formula; symmetry; case; method; result
hexagonal NbB2; -; -; r2SCAN-L; electronic DOS in a window of about ±0.4 eV centered on the Fermi energy 0.352 states/eV per atom
trigonal Ti5Ni7; P-3m1; Cu(Ni) (12-fold site), substituted fraction x = 1/21; DFT (r2SCAN); ΔE_sub 0.61 eV
orthorhombic MoReSe4; Pmmn; 2D sheet, layer count 1; HISS; workfunction 4.68 eV
Hf3ZrNi4Ga2BiSb; C2; -; PET-OMat-S (machine-learned potential); "arithmetic mean of the Voigt and Reuss shear moduli 71.98 GPa; Young's modulus (Voigt–Reuss–Hill average) 180.5 GPa; highest phonon frequency at q = 0 for the cell used in the calculation 251.6 cm^-1; alloy formation enthalpy from the C2 parent compounds Hf3ZrNi4Ga2Sb2 and Hf3ZrNi4Ga2Bi2 2.959 meV per atom; Poisson's ratio (Voigt–Reuss–Hill average) 0.254; longitudinal wave velocity of the polycrystalline aggregate 4.662 km/s"